Calculated properties

Task: estimate the DFT (r2SCAN) result for Sc3Cu4Ge4(1 1 4) surface (Immm, No. 71).
Answer: E_surf 1.49 J/m2

Q: What does r²SCAN+U give for Cs3MoF6(3 3 1) surface (Fm-3m, No. 225) (remark: perhaps lowered by a distortion)?
A: The E_surf is 0.29 J/m2.

Task: estimate the DFT (r2SCAN) result for Hf2CuGe4(1 5 0) surface (Cmcm, No. 63).
Answer: E_surf 1.54 J/m2

Task: estimate the DFT (r2SCAN) result for the (010) surface of Ba3ZnIn (Cmcm).
Answer: E_surf 0.23 J/m2